Simulation summary

With r²SCAN, we obtain for the (103) surface of Ce2NiN3 in Immm a r²SCAN adsorption energy of H of -0.90 eV, a r²SCAN adsorption energy of S of -0.95 eV and a hydrogen adsorption energy minus sulfur adsorption energy with the r2SCAN meta-GGA functional of 0.05 eV.
With r²SCAN, we obtain for the (001) surface of TmTi₂Pd₉ in P4/mmm, #123 a r²SCAN adsorption energy of H of -0.72 eV.
With r²SCAN, we obtain for the (111̄) surface of V₅Se₈ in C2/m, #12 a r²SCAN adsorption energy of H of 0.29 eV.
With r²SCAN, we obtain for the (010) surface of SrRuO₃ in Pnma, #62 a r²SCAN adsorption energy of H of -0.915 eV, a ΔE_CO* (r2SCAN) of -2.11 eV and a r²SCAN adsorption energy difference ΔE_H − ΔE_CO of 1.20 eV.